Calculated properties

PET-MAD-S 1.6 (machine-learned potential) gives trigonal TiRhAl2 in No. 156 a bulk elastic modulus of 118 GPa.
PET-OMat-S (machine-learned potential) gives half-Heusler LiCdN in F-43m a bulk elastic modulus of 106 GPa.
SevenNet-l3i5 (machine-learned potential) gives tetragonal TaRuCo2 in No. 123 a bulk elastic modulus of 221 GPa.
DFT (PBEsol) predicts that rhombohedral ordered AlP0.5Sb0.5 in No. 160 has a bulk elastic modulus of 66 GPa.